DFT results

crystal & space group & case & theory & remark & substitution energy [eV] \\
\hline
GeSi & P1 & phosphorus substitutional on germanium (site 6 of 6), sublattice concentration 1/24 & DFT-r2SCAN & doubtful & 0.4 \\
CuPt-ordered Ga2AsSb & R3m & Hg substituting for Ga (next to 3 As and 1 Sb), 1 in 14 & DFT-PBEsol & - & 0.7 \\